Calculated properties

| crystal | system | functional | remark | result |
|---|---|---|---|---|
| Ni(EtCp)2/SiH3CH3 thermal ALD of NiSi on Ni/Si-terminated NiSi(111) | doses: 10 Pa for 2 s then 100 Pa for 10 s, with 5 s purges | a mean-field microkinetic model on optB88-vdW//rev-vdW-DF2 (worse than guessing on published processes) | this model missed its lab check; growth from the precursor alone may be false; the model has no sink for the precursor's carbon, so any that stays limits growth; no growth of NiSi, with solid SiC favoured; that may be false, as this functional puts deposition too far uphill | net Ni loading per cycle at T = 100 °C 0.014 atoms/nm²; net Si loading per cycle at T = 100 °C 0.00 atoms/nm² |
| thermal ALD of Ni2Si on Ni-terminated δ-Ni2Si(100) (axes b < a < c) from Ni(iPr-amd)2, then Si3H8 | doses: 10 Pa for 2 s then 100 Pa for 10 s, with 5 s purges, iPr-amd: N,N'-diisopropylacetamidinate | a mean-field microkinetic model on r²SCAN+rVV10//rev-vdW-DF2 (worse than guessing on published processes) | this model missed its lab check; growth from the precursor alone may be false; the model has no sink for the precursor's carbon, so any that stays limits growth; saturation is unsure, as dense layers rebuild the surface; no growth of Ni2Si, with solid C favoured; that may be false, as this functional puts deposition too far uphill | net Ni loading per cycle at T = 200 °C 0.0092 atoms/nm²; net Si loading per cycle at T = 200 °C 0.018 atoms/nm² |